Calculated properties

Formula, Symmetry, System, Method, Result
TiHf2S6, -, "neutral Ti vacancy in a sheet, 36-atom cell", HSE06, calculated largest eigenvalue gap in the neighborhood of the Fermi level 0.814 eV; maximum site-projected spin moment 0.463 μB
trigonal GeBiTe3, P-31m, "2D slab, 3 layers", rVV10, ionization potential 5.12 eV